Computed values

HISS+SOC gives Sr4SeTe2S (Cmmm) an electron band mass of 0.34 m₀.

DFT (PBEsol) gives KTlS (#156) an electron band mass of 0.28 m₀.

r2SCAN+D3(BJ) predicts that Mg3CdAt8 (#121) has an electron band mass of 0.22 m₀.

DFT (r2SCAN) gives LiMgGaO3 (Imm2) an electron band mass of 0.36 m₀.